Hg2W2O7 (P2/c) by r2SCAN -> shear modulus G 31 GPa, modulus of elasticity in tension 82 GPa
TmYO2(O2) (Cm) by r2SCAN -> shear modulus G 62 GPa, modulus of elasticity in tension 165 GPa